First-principles data

| Crystal | Case | Method | Remark | Result |
|---|---|---|---|---|
| reaction Ir(C2H4)2(acac)* → Ir(C2H4)(acac)* + C2H4* on Ir(111) precovered with 5.0 C2H5 per nm² | 1.61 nm² cell, acac: acetylacetonate | harmonic transition-state theory on RPBE//rev-vdW-DF2 | DFT didn't follow the whole path; may be too fast, as any rise to the separated fragments isn't counted; the reactant is unbound in this method, so this means little | log10 of the forward rate constant in s⁻¹ (200 °C) -26.1; log10 of the forward rate constant in s⁻¹ (300 °C) -19.2; log10 of the forward rate constant in s⁻¹ (400 °C) -14.2 |
| reaction RuCp2* + H* → Ru(Cp)* + CpH* on Ru(10-15) precovered with 11.8 H per nm² | simulation cell of 1.69 nm² in the surface plane | harmonic transition-state theory on optB88-vdW//rev-vdW-DF2 | the same calculation in rev-vdW-DF2 missed its lab check on clean surfaces' barriers; an adsorbate's ring lies on the surface, and has nearly left its metal; the barrier may be far too high, as the path may not begin at the reactant's lowest pose; the barrier may be too low, as DFT didn't follow the whole path; DFT didn't follow the whole path; may be too fast, as any rise to the separated fragments isn't counted | log10 of the forward rate constant in s⁻¹ (200 °C, per site at unit coverages) -2.4; log10 of the forward rate constant in s⁻¹ (300 °C, per site at unit coverages) 0.5; log10 of the forward rate constant in s⁻¹ (400 °C, per site at unit coverages) 2.5 |
| reaction Al(Me-amd)(C2H5)2* → Al(C2H5)2* + Me-amd* on Al/Cu-terminated θ-CuAl2(101) | Me-amd: N,N'-dimethylacetamidinate | harmonic transition-state theory on optB88-vdW//rev-vdW-DF2 | the same calculation in rev-vdW-DF2 missed its lab check on barriers | log10 of the forward rate constant in s⁻¹ (200 °C) 11.2; log10 of the forward rate constant in s⁻¹ (300 °C) 11.5; log10 of the forward rate constant in s⁻¹ (400 °C) 11.8; log10 of the backward rate constant in s⁻¹ (300 °C, per site at unit coverages) 12.5; log10 of the reaction probability per collision from the gas (300 °C) 0.0 |
| SiH(CH3)3* → Si(CH3)3* + H* on Mo(110) already carrying 4.5 × 10¹⁴ N(CH3)2/cm² | simulation cell of 1.12 nm² in the surface plane | harmonic transition-state theory on optB88-vdW//rev-vdW-DF2 | the same calculation in rev-vdW-DF2 missed its lab check on clean surfaces' barriers; the layer rearranges into a higher form than its reference, and a lower one may exist; may be too fast, as any rise to the separated fragments isn't counted | log10 of the forward rate constant in s⁻¹ (200 °C) -4.1; log10 of the forward rate constant in s⁻¹ (300 °C) -1.6; log10 of the forward rate constant in s⁻¹ (400 °C) 0.2; log10 of the reaction probability per collision from the gas (300 °C, if the layer doesn't block it) -13.3 |
| SiHCl3* → SiHCl2* + Cl* on Ni/Si-terminated NiSi(111) with 1.9 Me-amd per nm² | 1.54 nm² cell, Me-amd: N,N'-dimethylacetamidinate | harmonic transition-state theory on rev-vdW-DF2 | this method missed its lab check on clean surfaces' barriers; the layer rearranges into a higher form than its reference, and a lower one may exist; the search may have missed a lower arrangement of the layer; the path may rise further; only an estimate, as no saddle converged | log10 of the forward rate constant in s⁻¹ (200 °C) 4.3; log10 of the forward rate constant in s⁻¹ (300 °C) 5.6; log10 of the forward rate constant in s⁻¹ (400 °C) 6.5; log10 of the backward rate constant in s⁻¹ (300 °C, per site at unit coverages) -4.4; log10 of the reaction probability per collision from the gas (300 °C, if the layer doesn't block it) -5.3 |
| BHOC(CF3)(CHC(CF3)(O))(a) → BOC(CF3)(CHC(CF3)(O))(a) + H(a) on rhodium(100) | - | harmonic transition-state theory on rev-vdW-DF2 | this method missed its lab check on barriers | log10 of the forward rate constant in s⁻¹ (200 °C) 10.9; log10 of the forward rate constant in s⁻¹ (300 °C) 11.3; log10 of the forward rate constant in s⁻¹ (400 °C) 11.6; log10 of the backward rate constant in s⁻¹ (300 °C, per site at unit coverages) 4.3 |
| reaction Al(N(CH3)2)3* → Al(N(CH3)2)2* + N(CH3)2* on Al/Ni-terminated NiAl(110) precovered with 12.2 Al per nm² | simulation cell of 1.64 nm² in the surface plane | harmonic transition-state theory on r2SCAN+rVV10//rev-vdW-DF2 | the same calculation in rev-vdW-DF2 missed its lab check on clean surfaces' barriers; may be too fast, as any rise to the separated fragments isn't counted | log10 of the forward rate constant in s⁻¹ (200 °C) 4.9; log10 of the forward rate constant in s⁻¹ (300 °C) 6.1; log10 of the forward rate constant in s⁻¹ (400 °C) 7.0; log10 of the reaction probability per collision from the gas (300 °C) 0.0 |
| reaction cyclo[CH2CH2CH2CH2CH2]* → cyclo[CH2CH2CH2CH2CH]* + H* on Si/Ti-terminated C54-TiSi2(131) (axes a < b < c) | - | harmonic transition-state theory on r2SCAN+rVV10//rev-vdW-DF2 | the same calculation in rev-vdW-DF2 missed its lab check on barriers | log10 of the forward rate constant in s⁻¹ (200 °C) 5.5; log10 of the forward rate constant in s⁻¹ (300 °C) 6.6; log10 of the forward rate constant in s⁻¹ (400 °C) 7.4; log10 of the backward rate constant in s⁻¹ (300 °C, per site at unit coverages) 8.1; log10 of the reaction probability per collision from the gas (300 °C) -3.1 |